{"compound": "near-interface oxygen vacancy in a-La2O3/a-SiO2", "system": "3.3 Å into the amorphous SiO2 from interface 1, at a site bonded to 2 Si", "method": "HSE", "remark": "one site in one model; this method missed its lab check", "transition level above valence band of amorphous La2O3 (+2/0) [eV]": 0.70, "transition level below conduction band of amorphous La2O3 (+2/0) [eV]": 4.03, "transition level above valence band of amorphous SiO2 (+2/0) [eV]": 2.72, "transition level below conduction band of amorphous SiO2 (+2/0) [eV]": 4.76}